rev-vdW-DF2 gives Rh(CO)2 adsorbed on Rh(211) a nearest-neighbour distance from adsorbate Rh to surface Rh of 2.61 Å, a shortest C–Rh bond length between adsorbate and surface of 1.97 Å, a d_max(Rh-C) within the adsorbate of 2.09 Å and a d_max(C-O) within the adsorbate of 1.19 Å.